Simulation summary

With r2SCAN ΔSCF on r2SCAN+rVV10 geometries, we obtain for a surface Si atom (bonded to 3 N; 0.2 Å below the adsorbate-free surface's top heavy atom; Si-N 1.64 to 1.67 Å) beside reacted SiCl4 (split into Cl2Si (on N) and 2 × Cl (on Si)) on bare β-Si$_{3}$N$_{4}$ (10-10) surface (surface coverage 0.76 nm⁻²) (remark: its lab check passed, but had no case like this; other products may be lower) a Si 2p3/2 binding energy (referenced to the vacuum level of the adsorbate-free surface, calibrated to one measured line) of 108.44 eV, a Si 2p3/2 binding energy shift relative to the substrate peak of 1.06 eV, an initial-state Si 2p3/2 chemical shift referenced to the substrate signal of 1.10 eV and a final-state relaxation term in BE(Si 2p3/2) − BE(substrate Si 2p3/2) of -0.04 eV.